Simulation summary

[HISS] near-interface V_C for SiO2 on polar-face 4H-SiC (model 3), depth 5.8 Å in 4H-SiC from interface 2, C-face (000-1) 4H-SiC/SiO2, 4-fold Si-coordinated site (remark: one site in one model; the same calculation in HSE06 missed its lab check): (+2/+1) charge transition level above the VBM of 4H-SiC = 1.80 eV, (+1/0) charge transition level above the VBM of 4H-SiC = 1.91 eV, (0/-2) charge transition level above the VBM of 4H-SiC = 3.21 eV
[r²SCAN] near-interface carbon interstitial in Al2O3/4H-SiC(0001), depth 4.0 Å in the amorphous Al2O3 from interface 2 with the C-face (000-1) 4H-SiC, bonds to 1 Al and 2 O when charged +2, to 5 Al when charged -4 (remark: one site in one model; a metastable level in HSE06; includes a wider rearrangement of the stack; not converged with the cell's size; its depth differs with its charge; the same calculation in HSE06 missed its lab check): (-1/-2) charge transition level above the VBM of 4H-SiC = 1.41 eV